First-principles data

- InGa$_{5}$B$_{2}$As$_{8}$ (R3m, rhombohedral): PBEsol E$_{f}$ -0.05 eV per atom
- YNbSe4 (C2/c): r2SCAN lowest ω$_{opt}$(Γ) (< 0 if imaginary) 56.91 cm-1
- ScCoIr$_{2}$B$_{2}$ (Cccm, orthorhombic), -2% biaxial strain in the (010) plane: HSE03 DOS within ~0.4 eV of E$_{F}$ 0.281 states/eV per atom, ΔE vs. the undeformed cell 14.36 meV per atom, half-trace of the in-plane stress tensor (compression negative) -9.709 GPa
- TaCrMn (Imma, orthorhombic): PBEsol lowest ω$_{opt}$(Γ) (< 0 if imaginary) 140.2 cm-1